Computed values

harmonic transition-state theory on RPBE//rev-vdW-DF2 run on *H2O → *OH + *H on Rh(111) predosed with chlorine to 7.0 atoms nm⁻², in-plane cell area 1.01 nm² finished: log10 of the forward rate constant in s⁻¹ (200 °C) = -2.1, log10 of the forward rate constant in s⁻¹ (300 °C) = 0.6, log10 of the forward rate constant in s⁻¹ (400 °C) = 2.6, log10 of the backward rate constant in s⁻¹ (300 °C, per site at unit coverages) = 9.7, log10 of the reaction probability per collision from the gas (300 °C, if the layer doesn't block it) = -15.8
DFT-HSE06 run on missing O atom with F added, near the boundary of amorphous SiO2 on amorphous InGaZnO4 (model 2), depth in a-InGaZnO4 = 0.5 Å, relative to interface 2 (remark: one site in one model; the defect moves or rebonds away from this site; a lower structure may be missing; not checked against measurements) finished: binding energy (positive if bound) relative to a free F atom (Fermi level at the VBM of amorphous InGaZnO4) = 2.20 eV, binding energy (positive if bound) relative to a free F atom (Fermi level at mid-gap of amorphous InGaZnO4) = 3.52 eV, binding energy (positive if bound) relative to a free F atom (Fermi level at the CBM of amorphous InGaZnO4) = 4.83 eV
RPBE//rev-vdW-DF2 run on IrF5* dissociation to IrF4* + F* on the IrAl(110) surface exposing both Al and Ir finished: activation barrier from the adsorbed reactant = 0.32 eV
DFT-HSE06 run on ferroelectric orthorhombic HfO2, pair made of a missing O atom and a C substitutional on O, charge -1, spin 1/2, on the O site with 3 Hf at a mean 2.10 Å and the O site with 4 Hf at a mean 2.18 Å, about C1 symmetry, nucleus: O with 3 Hf at 2.05 to 2.17 Å, 3.74 Å from the atom with the most spin (remark: this charge is never the stable one; the electron may be partly the host's own) finished: principal ¹⁷O hyperfine value (smallest in size) = -6.47 MHz, principal ¹⁷O hyperfine value (middle in size) = -6.62 MHz, principal ¹⁷O hyperfine value (largest in size) = -14.4 MHz, core-polarization part of the isotropic ¹⁷O hyperfine coupling = 1.81 MHz
r²SCAN (VASP) run on cubic Ag (Fm-3m), Ag-site Te at the (111) ISF (remark: this method missed its lab check) finished: change in the fault energy per 1% of sites (estimated for a dilute random solution) = -4.0 mJ/m²
a collision-limit estimate on ωB97M(2)//PBE0-D3(BJ) run on gas-phase reaction [MoOF4]2 → 2 MoOF4 (remark: not checked against measurements; at the collision or kT/h limit) finished: log10 of an upper bound on the high-pressure rate constant in s⁻¹ (400 °C) = 13.1
LAK on r²SCAN geometries run on a-InGaZnO4 at a low density of 4.75 g/cm³, O atom (of those within 4 Å) whose 1s level changes most at an O vacancy (charge 0) (remark: such values missed their lab check; a learned potential made the glass; some sites aren't minima in HSE06; some sites include a lasting rearrangement of the glass) finished: size of the quadrupole coupling C_Q of ¹⁷O (mean over the 6 sites where it's bonded to 1 In, 1 Ga and 1 Zn) = 4.75 MHz
PBE0-D3(BJ)//ωB97X-D3(BJ) run on dissociative attachment of an electron to an isolated Co(C3H5) molecule to give the allyl anion and atomic cobalt (remark: not checked against measurements) finished: thermochemical threshold energy at 0 K = 1.33 eV
LDA on r²SCAN+rVV10 geometries run on unsupported 6-cation-layer HfO2 (-111) slab cleaved from the monoclinic P21/c phase, Be-doped at the slab center, 1 Be on Hf sites and 1 oxygen vacancy per 44 Å², unpassivated (remark: not checked against measurements) finished: solution energy (taking up wurtzite BeO and giving off monoclinic HfO2) = 3.309 eV per Be, magnitude of the change on doping in the vacuum-level step = 0.35 eV
DFT-PBEsol run on Pt segregant at the N-terminated Cu(111)/TiN(111) coincidence interface, Γ = 1/0.66 atoms/nm², 4:3 interface supercell, twisted by 30°, TiN lattice strained -2.4% and -2.4% (remark: the same calculation in r2SCAN missed its lab check; an idealized interface, with no sites tried inside the TiN) finished: Rice-Wang change in the work of separation per solute atom (negative if embrittling) (solute on the Cu fracture surface) = -0.11 eV
transition-state theory on rev-vdW-DF2//r²SCAN+rVV10 run on amorphous Ta2O5 surface with an OH density of 4.7 nm⁻², dichlorobis(cyclopentadienyl)hafnium adsorbed, 10 Pa gas pressure, 1.27 nm² cell (remark: not checked against measurements; one patch of a glass that a learned potential made; the slab has a lower form) finished: log10 of the equilibrium fractional coverage by the intact molecule, ignoring reactions (250 °C) = -3.0
RPBE run on N at the bcc Mo Σ19 (116)[1-10] symmetric tilt boundary, areal solute density 1/0.61 nm⁻² (remark: only its sign in r2SCAN was checked against measurements) finished: Rice-Wang change in the work of separation per solute atom (negative if embrittling) (solute at its most stable site on either fracture surface) = -1.04 eV
RPA@PBEsol//r²SCAN+rVV10 run on SiCl4 adsorbed on unpassivated 4H-SiC(11-20), molecular adsorption, coverage 0.93 nm⁻² (remark: not checked against measurements; at best metastable, as a reacted form is lower in r2SCAN+rVV10) finished: adsorption energy (negative if bound) = -0.43 eV
HSE06+rVV10 on r²SCAN+rVV10 geometries run on one Ir atom on suspended single-layer 1T-SnS2 with a closest-spaced pair of V_S, one per face, adatom at its adsorption site, supercell with 46 sheet atoms finished: highest filled level relative to the vacuum (on the atom's side) = -6.11 eV, lowest empty level relative to the vacuum (on the atom's side) = -5.26 eV
B2GP-PLYP-D3(BJ)//ωB97X-D3(BJ) run on gas-phase dissociative ionization e⁻ + GaMe3(NCMe) → GaMe2(NCMe)⁺ + CH3 + 2 e⁻, NCMe: acetonitrile (remark: not checked against measurements) finished: thermochemical threshold energy at 0 K = 7.89 eV
transition-state theory with Eckart tunneling on PW6B95-D3(BJ)//ωB97X-D3(BJ) run on the gas-phase abstraction Mo(N(CH3)2)4 + OH → Mo(CH3NCH2)(N(CH3)2)3 + H2O (remark: not checked against measurements; in ωB97M-V at 300 °C it's limited by collisions, so only an upper bound; spin-contaminated; part of the path wasn't followed, so the barrier may be higher; overstated, as the saddle lies below the reactants) finished: log10 of the rate constant in cm³ molecule⁻¹ s⁻¹ (100 °C, high-pressure limit) = -9.3, log10 of the rate constant in cm³ molecule⁻¹ s⁻¹ (200 °C, high-pressure limit) = -9.2, log10 of the rate constant in cm³ molecule⁻¹ s⁻¹ (300 °C, high-pressure limit) = -9.2, log10 of the rate constant in cm³ molecule⁻¹ s⁻¹ (400 °C, high-pressure limit) = -9.1
harmonic transition-state theory on RPBE//rev-vdW-DF2 run on the reaction Ru(CH3)Cp(CO)2* → RuCp(CO)2* + CH3* on Ru(0001) (remark: it probably has a faster way to split) finished: log10 of the forward rate constant in s⁻¹ (200 °C) = 9.2, log10 of the forward rate constant in s⁻¹ (300 °C) = 9.9, log10 of the forward rate constant in s⁻¹ (400 °C) = 10.3, log10 of the backward rate constant in s⁻¹ (300 °C, per site at unit coverages) = -2.1, log10 of the reaction probability per collision from the gas (300 °C) = -5.7
PBE0-D3(BJ) run on gas-phase reaction BiH2(NMe2) → BiH3 + MeN=CH2 (remark: not checked against measurements) finished: activation enthalpy at 298 K (one step) = 256.6 kJ/mol, activation entropy at 298 K and 1 bar (one step) = 0 J/(mol K)
DFT-PBEsol run on P on the Al site at the coincidence interface between NiAl(110) and Si-terminated 3C-SiC(111), Γ = 1/1.16 atoms/nm², 10:14 interface supercell, twisted by 10.9°, SiC lattice strained 1.4% and -0.6% (remark: the same calculation in r2SCAN missed its lab check; an idealized interface, with no sites tried inside the SiC; includes a transfer of charge that parted faces wouldn't have) finished: Rice-Wang change in the work of separation per solute atom (negative if embrittling) (solute on the SiC fracture surface) = 0.49 eV
scalar-relativistic Hartree-Fock run on an isolated pair of neutral Rh and Pt atoms, lowest electronic state found, relative to the separate atoms (remark: not checked against measurements; lacks spin-orbit coupling, which matters here) finished: interaction energy (1.8 Å apart) = 6.864 eV, interaction energy (2 Å apart) = 2.794 eV, interaction energy (2.2 Å apart) = 0.797 eV
transition-state theory on rev-vdW-DF2//r²SCAN+rVV10 run on clean (110) facet of W, 1,3-dimethylimidazol-2-ylidene adsorbed, 10 Pa gas pressure, 1.13 nm² cell (remark: this method missed its lab check on desorption) finished: log10 of the equilibrium fractional coverage by the intact molecule, ignoring reactions (250 °C) = 0.0
harmonic transition-state theory on rev-vdW-DF2 run on reaction H2* + Br* → HBr* + H* on Al-terminated γ-TiAl(110) (remark: this method missed its lab check on barriers; only an estimate, as no saddle converged) finished: log10 of the forward rate constant in s⁻¹ (200 °C, per site at unit coverages) = -5.1, log10 of the forward rate constant in s⁻¹ (300 °C, per site at unit coverages) = -2.3, log10 of the forward rate constant in s⁻¹ (400 °C, per site at unit coverages) = -0.4, log10 of the backward rate constant in s⁻¹ (300 °C, per site at unit coverages) = 5.4
PBEsol on r²SCAN+rVV10 geometries run on free-standing Al2O3(100) (θ parent phase, C2/m, thickness of 6 cation layers), hkl for a 11.8 × 2.9 × 5.6 Å cell, 2×1 in-plane cell, +3 HF per face per 33 Å² (remark: not checked against measurements; some molecules are loosely bound and turn easily; sensitive to the arrangement of H) finished: magnitude of the difference between its faces' vacuum levels = 0.00 eV
RPBE run on rocksalt TiN (Fm-3m), Cu substitutional on Ti (remark: not checked against measurements) finished: relaxation volume = 0.8 Å³, slope of the formation energy with tensile biaxial strain in the (001) plane = -19 meV/%, slope of the formation energy with tensile strain under uniaxial stress along [100] = -8 meV/%